DFT results

Formula  Symmetry  System  Theory  Remark  IP [eV]
rock-salt SYb(001) surface  -  17.0 Å thick film  HSEsol  4f levels left out  5.69
diamond-cubic Ge  Fd-3m  (001) surface, 14.4 Å film, hydrogen-capped  GGA-PBE  -  4.59